HgCd2MgTe4, (11-20) thin film, ~9 Å thick, outermost Te replaced by Se by HSE06 => ionization potential 5.95 eV
AuV2S4(110) (Imm2, #44), slab thickness = 12.3 Å by r2SCAN+SOC => ionization potential 4.85 eV
Cd3SSeTe(10-10) (P63mc, #186), slab thickness = 11.3 Å by HSE06 => ionization potential 5.70 eV
In2SrI4(100) (C2/m, #12), slab thickness = 18.2 Å by mBEEF => ionization potential 6.08 eV
HfLa2CaO6(010) (P21/c, #14), slab thickness = 11.9 Å by BEEF-vdW => ionization potential 5.62 eV
PbSbO2I, (110) film, about 11 Å thick (on the ordered crystal's own axes), with Br for the outermost I by r2SCAN => ionization potential 6.05 eV
Hf3TiS3Se5, sheet by r2SCAN => ionization potential 5.96 eV
PdLi2I6, Na substituting for Li (NaLi) in a sheet, substitution level 1/8 by TM => ionization potential 6.26 eV
Hf3Lu4O12(010) (P-1, #2), slab thickness = 12.1 Å by PBEsol => ionization potential 6.20 eV
Th2S2SeH2, sheet by r2SCAN+D4 => ionization potential 7.50 eV
GdS2 (P21/c), (001) surface, 3.9 Å film by PBEsol => ionization potential 6.07 eV
yttrium disulfide (YS2) (P21/c, #14), (001) facet, slab thickness = 11.6 Å by PBEsol => ionization potential 5.33 eV
Cd2OSe(100) (Pnma, #62), slab thickness = 12.0 Å by HSE06 => ionization potential 5.41 eV
BaCaCdAs2 (Cmc21), (100) surface, 8.8 Å film by r2SCAN+rVV10 => ionization potential 3.87 eV
HfAg2Cl6 (P-31m, #162), two-dimensional crystal, 3-layer stack by LDA (remark: doubtful: the cell may not be fully relaxed) => ionization potential 7.09 eV
LaBS3(100) (P21/m, #11), slab thickness = 20.1 Å by PBEsol => ionization potential 5.45 eV